{"compound": "InBNSb", "space_group": "P3m1, no. 156", "method": "rev-vdW-DF2", "formation enthalpy [eV/atom]": 0.25}
{"compound": "Al5Rh2Ta", "space_group": "I4/mmm, no. 139", "system": "under 6 GPa pressure", "method": "PET-OMAD-S (machine-learned potential)", "bulk modulus [GPa]": 172}
{"compound": "FeMnGe", "space_group": "Pmmn, no. 59", "system": "under 6 GPa pressure", "method": "r2SCAN", "electronic DOS in a window of about ±0.2 eV centered on the Fermi energy [states/eV per atom]": 0.383, "electron spin polarization in an energy window around EF [%]": -36.19, "max. atomic spin moment ms [Bohr magnetons]": 3.227}
{"compound": "Pt2MnSc", "space_group": "P4/mmm, no. 123", "method": "r2SCAN", "net spin moment [Bohr magnetons per atom]": 0.98}
{"compound": "ordered Mo2In0.5Al0.5C", "space_group": "P-6m2, no. 187", "method": "N12-SX", "calculated VBM–CBM gap [eV]": 0.00}
{"compound": "ordered Sc0.4In0.2Al0.4N", "space_group": "P-1, no. 2", "method": "SevenNet-l3i5+D3(BJ) (machine-learned potential)", "remark": "without LO-TO splitting", "ω_max(Γ) [1/cm]": 687}
{"compound": "indium(II) oxide", "space_group": "P4_12_12, no. 92", "method": "DD-RSH-CAM", "calculated VBM–CBM gap [eV]": 4.29}
{"compound": "AgLiSr2P2", "space_group": "Pmm2, no. 25", "method": "PET-MAD-S 1.6 (machine-learned potential)", "formation enthalpy [eV/atom]": -0.97}
{"compound": "In2AuTi3", "space_group": "P4/mmm, no. 123", "system": "at the lattice parameters of Sc3AuIn2", "method": "r2SCAN", "mean nearest-neighbour distance [Å]": 3.011, "average first-shell bond length around the Ti site [Å]": 3.151}
{"compound": "C3H9In", "space_group": "P4_2/n, no. 86", "system": "under 3 GPa pressure", "method": "LDA", "electron band mass [m0]": 0.82}
{"compound": "InV3N", "space_group": "Pm-3m, no. 221", "method": "PET-OMAD-S (machine-learned potential)", "lowest q = 0 optical phonon frequency ν_opt (minus sign if imaginary) [1/cm]": 169.1}
{"compound": "AuCuRb2Cl2Br4", "space_group": "I4/mmm, no. 139", "method": "PBEsol", "V/N [Å^3/atom]": 29.0}